{"compound": "monoclinic Y₄Ga₂O₉", "space_group": "No. 14", "method": "r2SCAN shifted to the HSE06 gap", "direct-transition absorption onset at α = 1 × 10⁴ cm⁻¹ [eV]": 5.44, "calculated absorption onset relative to the band gap [eV]": 0.11, "direct-transition absorption onset at α = 10 × 10⁴ cm⁻¹ [eV]": 6.24, "optical absorption coefficient for vertical transitions at a wavelength of 589 nm [per μm]": 0.00, "ideal solar cell efficiency η (thickness L = 0.5 μm, direct absorption) [%]": 0.0}
{"compound": "CaGa2Se4", "space_group": "Fddd", "method": "r2SCAN shifted to the HSE06 gap", "direct-transition absorption onset at α = 1 × 10⁴ cm⁻¹ [eV]": 3.36, "calculated absorption onset relative to the band gap [eV]": 0.33, "direct-transition absorption onset at α = 10 × 10⁴ cm⁻¹ [eV]": 3.68, "optical absorption coefficient for vertical transitions at a wavelength of 589 nm [per μm]": 0.00, "ideal solar cell efficiency η (thickness L = 0.5 μm, direct absorption) [%]": 1.9}
{"compound": "triclinic C₁₆H₁₄BrNO₂S₂", "space_group": "No. 2", "method": "r2SCAN+rVV10 shifted to the HSE06 gap", "direct-transition absorption onset at α = 1 × 10⁴ cm⁻¹ [eV]": 2.95, "calculated absorption onset relative to the band gap [eV]": 0.08, "direct-transition absorption onset at α = 10 × 10⁴ cm⁻¹ [eV]": 3.07, "optical absorption coefficient for vertical transitions at a wavelength of 589 nm [per μm]": 0.00, "ideal solar cell efficiency η (thickness L = 0.5 μm, direct absorption) [%]": 4.2}
{"compound": "monoclinic C₅H₈NO₃PS", "space_group": "No. 14", "method": "r2SCAN+rVV10 shifted to the HSE06 gap", "direct-transition absorption onset at α = 1 × 10⁴ cm⁻¹ [eV]": 3.68, "calculated absorption onset relative to the band gap [eV]": 0.09, "direct-transition absorption onset at α = 10 × 10⁴ cm⁻¹ [eV]": 5.51, "optical absorption coefficient for vertical transitions at a wavelength of 589 nm [per μm]": 0.00, "ideal solar cell efficiency η (thickness L = 0.5 μm, direct absorption) [%]": 0.6}